Calculated properties

With r2SCAN shifted to the HSE06 gap, we obtain for Ag4P2S7 [C2/c] a threshold energy for direct absorption of 1 per micrometer of 3.32 eV, a calculated optical absorption onset relative to E_g of 0.42 eV, a threshold energy for direct absorption of 10 per micrometer of 3.67 eV, a linear absorption coefficient (direct transitions, 589 nm) of 0.00 per μm and a maximum theoretical PV efficiency for a 0.5-micrometer-thick absorber (direct absorption only) of 2.4 %. With DFT-r2SCAN, we obtain for V3Cr2Rh [P4/mmm] a maximum ρλ over the transport axes of 14.0 ×10⁻¹⁶ Ω m² and a spin polarization of the current of 5 %. Calculations on LaPd2Al9 [I41/amd] with DFT-r2SCAN (remark: metallic, and in good metals electrons carry most of the heat) yield a K/μ of 2.35, a v_l of 5.77 km/s, a sound velocity v_T (shear mode) of 3.01 km/s, an average sound speed v_avg of 3.36 km/s, a Debye temp. of 388 K and a minimum lattice contribution to the thermal conductivity of 0.99 W/m·K. Calculations on Rb3Ba2NpSe6 [C2/m] with r2SCAN+rVV10 yield a formation energy of -1.76 eV per atom. With DFT-r2SCAN, we obtain for CoNiGa2 [Cmcm] an imaginary dielectric function ε_2 (interband only) at 3 eV of 10 and an imaginary dielectric function ε_2 (interband only) at 5 eV of 10. Calculations on ScPt2In7 [I4/mmm] with DFT-r2SCAN yield a mean Bader charge on scandium atoms of 1.38 e, a mean Bader charge on platinum atoms of -1.30 e and a mean Bader charge on indium atoms of 0.17 e. Calculations on Ta4ZnSi [P4/mcc] with DFT-r2SCAN yield an optical reflectivity R at 450 nm of 51 %, an optical reflectivity R at 550 nm of 54 %, an optical reflectivity R at 633 nm of 54 % and an optical reflectivity R at 650 nm of 55 %. With DFT-r2SCAN, we obtain for La3YCu2O8 [P4mm] a formation energy of -2.89 eV per atom. With DFT-r2SCAN, we obtain for Ca4Cu [C2/m] an avg. Bader vol. (Ca) of 28.8 Å3 and an avg. Bader vol. (Cu) of 53.6 Å3. With DFT-HSE06, we obtain for Rh2TeSCl2 [Cm] a calculated smallest direct gap of 1.83 eV, a calculated band-gap energy (incl. SOC) of 1.76 eV and a calculated lowest direct bandgap including spin-orbit interaction of 1.81 eV. Calculations on CsMo3Br3Cl4 [P-31c] with r2SCAN+U+rVV10 yield a conduction-band density-of-states effective mass of 22 m_e, an effective density of states at the conduction band edge at 300 K of 2.6e+21 cm⁻³, a ΔE to next CB of 0.00 eV, an effective mass of holes of 11 m_e, a valence band DOS mass of 9.9 m_e and a valence band effective density of states N_v at 300 K of 7.9e+20 cm⁻³. With r2SCAN+U, we obtain for CoFeO(BO3) warwickite [Pnma] a mean Bader charge on cobalt atoms of 1.46 e, a mean Bader charge on iron atoms of 1.93 e, a mean Bader charge on boron atoms of 2.41 e and a mean Bader charge on oxygen atoms of -1.45 e.